Calculated properties

crystal  space group  functional  formation energy [eV atom⁻¹]
RhLaCa2  Pnma, no. 62  DFT (r2SCAN)  -0.41
AlTa3C  Cmcm, no. 63  DFT (r2SCAN)  -0.52
CrSrF4  I4/mcm, no. 140  r²SCAN+U  -3.50
GaCuTeS  I212121, no. 24  r²SCAN+rVV10  -0.45